According to r2SCAN meta-GGA, a freestanding 1.24 nm (111) film of TiSi2 (titanium silicide) (No. 70) (axes labelled so that a is shortest and c longest, 20-layer slab, both surfaces Si-terminated, cut plane 0.28 Å above the next Si layer, 4.4 Cl atoms/nm² in an ordered overlayer on the upper surface, T = 300 K, transport along [10-1]) (remark: not checked against measurements; for the clean film: partly reconstructed from the ideal cut) has a ballistic conductance ratio G/G_clean (same crystallographic direction) of 0.960.
At the HSE06 on r²SCAN geometries level, an O atom (bonded to 4 Zn; to 5 Zn without the defect; 3.05 Å from the defect) at interstitial H (charge -1; as a hydroxyl; nearest metals Zn at 2.4 Å, Zn at 2.6 Å, Zn at 2.7 Å, Zn at 2.7 Å and Zn at 2.7 Å) in amorphous Ga-Zn oxide (Ga:Zn = 1:5) (remark: such values missed their lab check; a learned potential made the glass; metals trap two of the electrons, and in HSE06 such forms are almost never as stable as charge +1; includes a lasting rearrangement of the glass) shows a ¹⁷O quadrupolar coupling constant C_Q of 2.83 MHz.